NaCaPuF6 (sodium calcium plutonium fluoride) (space group P3, no. 143) was studied in r2SCAN, where its volume equals 13 Å³ per atom.
Within r²SCAN+rVV10, LaInSn2Cl8 (space group P-1) is found to have a volume of 31 Å³ per atom.